Calculated properties

[vdW-DF2] Na2CdSnS4 in C2, No. 5: formation energy = -0.91 eV per atom